At the r2SCAN meta-GGA level, orthorhombic CeIn (Pmmm, #47) shows a largest atomic moment of 1.21 μB, a magnetisation of 0.00 T, a size of the spin polarisation at Fermi level of 0.0 % and a lead of parallel spins over the best other order of -10 meV per magnetic atom.

At the HSE06 hybrid DFT level, rhombohedral Sr₂SbI (R3̄m, #166) shows a computed band gap of 1.72 eV.

According to PBEsol with the coupling to phonons, tetragonal TiIn (P4/mmm, #123) has a Sommerfeld coefficient γ of 4.53 mJ/(mol K²).

At the r2SCAN meta-GGA level, tetragonal Hf₂AuH₂ (I4/mmm, #139) shows a computed band gap of 0.00 eV.

According to r2SCAN meta-GGA, orthorhombic Sc₂Pt₃Si₂ (Pbam, #55) (wavelength: 633, thickness: 10) has a chroma C* of 5, a share of sunlight that a flat surface absorbs of 51 %, a share of daylight that a film 10 nm thick passes of 19 % and a width of the hyperbolic range of photon energy of 0.02 eV.

At the r2SCAN+D4 level, HfNCl (R-3m) (remark: or more) shows an electron mass in the heaviest direction of 50 mₑ.

According to r2SCAN meta-GGA, cubic Tl₃AlF₆ (Fm3̄m, #225) has a volume of 17.4 Å³ per atom.

According to r2SCAN meta-GGA, fluorite-type ScH2 (Fm-3m) has a bulk modulus of 101 GPa. As measured, ScH2 (Fm-3m) has a bulk modulus of 114 GPa.